| Formula | System | Method | Remark | Result |
|---|---|---|---|---|
| the aqueous cleavage of the Si-Ge bond of Si(OSiH3)3-GeH3 (a cluster model of SiGe under its native oxide) by HF | 3 further explicit waters, etchant at 1 mol/L, associative path | LC-ωPBE-D3(BJ)/SMD//B3LYP-D4 | this method missed its lab check; the change with temperature is unreliable; ωB97M-V's barriers for Ge and SiGe are far above those from measured etch rates | lg(k/s⁻¹) per bond from Eyring theory at 80 °C and c(etchant) = 1 mol/L -2.7 |
| the aqueous cleavage of the Si-N bond of Si(NH2)3-NHSiH3 (a cluster model of silicon nitride) by H2F3⁻ | 3 further explicit waters, etchant at 1 mol/L, associative path | ωB97M-V/C-PCM//B3LYP-D4 | this method missed its lab check; the change with temperature is unreliable; probably overstates the barrier, as another protonated group would leave first; ωB97M-V's Si-N barriers are far below those from measured etch rates | lg(k/s⁻¹) per bond from Eyring theory at 80 °C and c(etchant) = 1 mol/L 6.4 |
| the aqueous cleavage of the Ga-P bond of Ga(OH)2(H2O)-PH2 (a cluster model of GaP) by acid hydrolysis with H3O⁺ | 6 further explicit waters, etchant at 1 mol/L, hydrolysis | r2SCAN-D4/SMD//B3LYP-D4 | this method missed its lab check; the change with temperature is unreliable; the metal has fewer neighbors than in many solids, so may react far more easily than its film; the metal may hold too few waters; ωB97M-V's barriers on metals are below measured ones | lg(k/s⁻¹) per bond from Eyring theory at 80 °C and c(etchant) = 1 mol/L 5.0; lg(k/s⁻¹) per bond from Eyring theory at 160 °C and c(etchant) = 1 mol/L 6.4 |
| Si-N cleavage reaction in silicon nitride wet etching by aqueous HF2⁻ (model cluster Si(NHSiH3)3-NH2) | 3 additional explicit H₂O, etchant at 1 mol L⁻¹, associative reaction path | r2SCAN-D4/SMD//B3LYP-D4 | this method missed its lab check; the change with temperature is unreliable; ωB97M-V's Si-N barriers are far below those from measured etch rates | lg(k/s⁻¹) per bond from Eyring theory at 80 °C and c(etchant) = 1 mol/L 7.1 |
| aqueous cleavage of the Si-N bond of SiF-NH at a corner of the cage Si4(NH)6, whose other corners bear H (a cluster model of silicon nitride) by acid hydrolysis with H3O⁺ | 3 additional explicit H₂O, etchant at 1 mol L⁻¹, associative reaction path | r2SCAN-D4/SMD//B3LYP-D4 | this method missed its lab check; the change with temperature is unreliable; ωB97M-V's Si-N barriers are far below those from measured etch rates | lg(k/s⁻¹) per bond from Eyring theory at 80 °C and c(etchant) = 1 mol/L 9.4; lg(k/s⁻¹) per bond from Eyring theory at 160 °C and c(etchant) = 1 mol/L 8.2 |
| the aqueous cleavage of the Si-Si bond of SiF-Si at a corner of a ten-atom cage cut from silicon and capped with H, as on a (111) face (a cluster model of silicon) by HF2⁻ | 3 further explicit waters, etchant at 1 mol/L, associative path | ωB97M-V/C-PCM//B3LYP-D4 | this method missed its lab check; the change with temperature is unreliable | lg(k/s⁻¹) per bond from Eyring theory at 80 °C and c(etchant) = 1 mol/L -1.8 |
| the aqueous cleavage of the Si-F bond of Si(SiH3)3-F (a cluster model of silicon after a halogen's etch) by water (helped by H3PO4) | 3 further explicit waters, etchant at 1 mol/L, direct path with no adduct | r2SCAN-D4/SMD//B3LYP-D4 | this method missed its lab check; the change with temperature is unreliable | lg(k/s⁻¹) per bond from Eyring theory at 80 °C and c(etchant) = 1 mol/L 1.0; lg(k/s⁻¹) per bond from Eyring theory at 160 °C and c(etchant) = 1 mol/L 1.2 |
| hydrolytic Si–N scission by liquid H2O in a Si(NH2)F2-NHSiH3 cluster representing silicon nitride | pure water, 3 explicit water molecules added, via the associative pathway | LC-ωPBE-D3(BJ)/SMD//B3LYP-D4 | this method missed its lab check; the change with temperature is unreliable; probably overstates the barrier, as another protonated group would leave first; another path, with a much lower barrier, may be taken instead; ωB97M-V's Si-N barriers are far below those from measured etch rates | log10 of the pseudo-first-order Eyring rate constant per bond in s⁻¹ at 80 °C in pure water 4.8; log10 of the pseudo-first-order Eyring rate constant per bond in s⁻¹ at 160 °C in pure water 5.5 |
| the aqueous cleavage of the Si-O bond of Si(OSiH3)(OH)F-OSiH3 (a cluster model of SiO2) by water (helped by H3PO4) | 3 further explicit waters, etchant at 1 mol/L, associative path | ωB97M-V/C-PCM//B3LYP-D4 | this method missed its lab check; the change with temperature is unreliable | lg(k/s⁻¹) per bond from Eyring theory at 80 °C and c(etchant) = 1 mol/L 0.6; lg(k/s⁻¹) per bond from Eyring theory at 160 °C and c(etchant) = 1 mol/L 0.8 |
| reaction of liquid water with Si(GeH3)(SiH3)2-H (a cluster model of SiGe) that breaks the Si-H bond | pure water, 3 explicit water molecules added, via the associative pathway | PBE0-D3(BJ)/SMD//B3LYP-D4 | this method missed its lab check; the change with temperature is unreliable | log10 of the pseudo-first-order Eyring rate constant per bond in s⁻¹ at 80 °C in pure water -7.4; log10 of the pseudo-first-order Eyring rate constant per bond in s⁻¹ at 160 °C in pure water -5.2 |
| Si–Si bond cleavage in the silicon cluster model Si(OH)3-SiH3 by HF2⁻ in the presence of NH4⁺ in aqueous solution | 3 extra explicit H2O, [preassociated etchant] = 1 M, associative mechanism | ωB97M-V/C-PCM//B3LYP-D4 | this method missed its lab check; the change with temperature is unreliable | lg(k/s⁻¹) per bond from Eyring theory at 80 °C and c(preassociated etchant) = 1 mol/L -1.0 |
| the aqueous cleavage of the Si-C bond of Si(OH)3-CH2SiH3 (a cluster model of SiC or SiCO) by OH⁻ | 3 further explicit waters, etchant at 1 mol/L, associative path | PBE0-D3(BJ)/SMD//B3LYP-D4 | this method missed its lab check; the change with temperature is unreliable | lg(k/s⁻¹) per bond from Eyring theory at 80 °C and c(etchant) = 1 mol/L -2.6 |
| aqueous cleavage of the Si-O bond of Si(OH)2-O in the ring Si(OH)2O(Si(OH)2O) (a cluster model of strained SiO2) by water (helped by H3PO4) | 3 additional explicit H₂O, etchant at 1 mol L⁻¹, associative reaction path | PBE0-D3(BJ)/SMD//B3LYP-D4 | this method missed its lab check; the change with temperature is unreliable | lg(k/s⁻¹) per bond from Eyring theory at 80 °C and c(etchant) = 1 mol/L 7.5; lg(k/s⁻¹) per bond from Eyring theory at 160 °C and c(etchant) = 1 mol/L 6.3 |
| Ge-H oxidation of GeF3-H by CH3COOOH(aq) | 3 extra explicit H2O, [etchant] = 1 M, multistep oxidation pathway | ωB97M-V/C-PCM//B3LYP-D4 | this method missed its lab check; the change with temperature is unreliable; probably too high, as this functional overestimates saddles with a long O-O bond; ωB97M-V's barriers for Ge and SiGe are far above those from measured etch rates | lg(k/s⁻¹) per bond from Eyring theory at 80 °C and c(etchant) = 1 mol/L -5.1 |
| hydrolysis of the Si–C bond of Si(OH)3-CH3 (a low-k organosilicate cluster model) in aqueous solution | pure water, 3 explicit water molecules added, via the associative pathway | ωB97M-V/C-PCM//B3LYP-D4 | this method missed its lab check; the change with temperature is unreliable | log10 of the pseudo-first-order Eyring rate constant per bond in s⁻¹ at 80 °C in pure water -20.4; log10 of the pseudo-first-order Eyring rate constant per bond in s⁻¹ at 160 °C in pure water -16.0 |
| B–O bond breaking by OH⁻(aq) in the BF2-OSi(OH)3 cluster model of borosilicate glass | 3 additional explicit H₂O, etchant at 1 mol L⁻¹, associative reaction path | LC-ωPBE-D3(BJ)/SMD//B3LYP-D4 | this method missed its lab check; the change with temperature is unreliable; rough, as its top isn't a saddle | lg(k/s⁻¹) per bond from Eyring theory at 80 °C and c(etchant) = 1 mol/L -1.3 |
| HF2⁻ attack in aqueous solution that breaks the Si–Si bond of Si(OH)-Si at a (111)-type corner of a ten-atom silicon cage passivated with hydrogen | 3 additional explicit H₂O, etchant at 1 mol L⁻¹, associative reaction path | ωB97M-V/C-PCM//B3LYP-D4 | this method missed its lab check; the change with temperature is unreliable | lg(k/s⁻¹) per bond from Eyring theory at 80 °C and c(etchant) = 1 mol/L 0.1 |
| SiH2(GeH3)-GeH3 + 2 HF reaction (aqueous, Si-Ge cleavage, SiGe cluster model) | microsolvated by 3 additional H2O, c(preassociated etchant) = 1 mol/L, direct path without an adduct | PBE0-D3(BJ)/SMD//B3LYP-D4 | this method missed its lab check; the change with temperature is unreliable; ωB97M-V's barriers for Ge and SiGe are far above those from measured etch rates | lg(k/s⁻¹) per bond from Eyring theory at 80 °C and c(preassociated etchant) = 1 mol/L -5.6 |
| Zr–O hydrolysis (cluster: ZrF3-OZr(OH)3, model for: ZrO2, reagent and solvent: water) | pure-water hydrolysis, 3 explicit water molecules added | r2SCAN-D4/SMD//B3LYP-D4 | this method missed its lab check; the change with temperature is unreliable; the metal has fewer neighbors than in many solids, so may react far more easily than its film; the metal may hold too few waters; ωB97M-V's barriers on metals are below measured ones; forms with a further bridge, which can be much lower, were left out | log10 of the pseudo-first-order Eyring rate constant per bond in s⁻¹ at 80 °C in pure water 6.4; log10 of the pseudo-first-order Eyring rate constant per bond in s⁻¹ at 160 °C in pure water 7.5 |
| aqueous Ge(OH)3-Cl + OH⁻ reaction (Ge-Cl bond broken) | 3 additional explicit H₂O, etchant at 1 mol L⁻¹, associative reaction path | r2SCAN-D4/SMD//B3LYP-D4 | this method missed its lab check; the change with temperature is unreliable | lg(k/s⁻¹) per bond from Eyring theory at 80 °C and c(etchant) = 1 mol/L 8.2 |
| aqueous cleavage of the B-O bond of B(OH)2-OPO(OH)2 (a cluster model of borophosphosilicate glass) by HF2⁻ | 3 additional explicit H₂O, etchant at 1 mol L⁻¹, associative reaction path | ωB97M-V/C-PCM//B3LYP-D4 | this method missed its lab check; the change with temperature is unreliable | lg(k/s⁻¹) per bond from Eyring theory at 80 °C and c(etchant) = 1 mol/L 7.4 |
| reaction in which HO2⁻ in water oxidizes the silicon–silicon bond of the Si model cluster Si(SiH3)2(OH)-SiH3 | 2 extra explicit H2O, [etchant] = 1 M, multistep oxidation pathway | ωB97M-V/C-PCM//B3LYP-D4 | this method missed its lab check; the change with temperature is unreliable | lg(k/s⁻¹) per bond from Eyring theory at 80 °C and c(etchant) = 1 mol/L 9.6 |
| the aqueous cleavage of the Si-O bond of Si(CH3)-O at a corner of the cage Si4O6, whose other corners bear H (a cluster model of a low-k organosilicate) by OH⁻ | 3 further explicit waters, etchant at 1 mol/L, associative path | PBE0-D3(BJ)/SMD//B3LYP-D4 | this method missed its lab check; the change with temperature is unreliable | lg(k/s⁻¹) per bond from Eyring theory at 80 °C and c(etchant) = 1 mol/L 3.1 |
| H3PO4-promoted aqueous-phase hydrolysis of the Ge-Si linkage in the Ge(SiH3)(OH)2-SiH3 cluster representing SiGe | with 3 extra water molecules treated explicitly, 1 mol L⁻¹ etchant, direct pathway involving no adduct | PBE0-D3(BJ)/SMD//B3LYP-D4 | this method missed its lab check; the change with temperature is unreliable; a lower path may exist; ωB97M-V's barriers for Ge and SiGe are far above those from measured etch rates | lg(k/s⁻¹) per bond from Eyring theory at 80 °C and c(etchant) = 1 mol/L -13.5; lg(k/s⁻¹) per bond from Eyring theory at 160 °C and c(etchant) = 1 mol/L -10.7 |